Computed values

AlH(CH3)(ads) on (Al,Co)-terminated CoAl(110) with CH2CHCH2(ads) already present at 3.3 nm⁻², 0.91 nm² surface supercell by rev-vdW-DF2 → closest Al(ads)–Co(surf) contact 2.29 Å, shortest bond between an Al atom of the adsorbate and an Al atom of the surface 2.80 Å, closest H(ads)–Co(surf) contact 1.54 Å, Al-C bond length of the adsorbed species 1.97 Å, C-H bond length of the adsorbed species 1.10 Å, Al-H bond length of the adsorbed species 1.87 Å